Simulation summary

Crystal	Space group	Case	Theory	Surface energy per unit area [J/m2]
Ba3Bi2NbO9	#12	(100) surface plane	r2SCAN+rVV10	0.7
Y2SiTe	R-3m	(10-17) surface	r2SCAN	0.8